Computed values

| compound | space group | theory | volume [Å³/atom] |
|---|---|---|---|
| Sc8As3NS3 | R-3m | r2SCAN | 19 |
| NaNiMnTe3 | P21/m | r2SCAN | 26 |
| Sn2BiAs | R-3m | r²SCAN+rVV10 | 27 |
| V3Ir5 | Amm2 | r2SCAN | 14 |